## Ca2HgBr6 (C2/m)
DFT (LDA) results
remark: doubtful
orientationally averaged effective hole mass (harmonic average): 1.103 m_0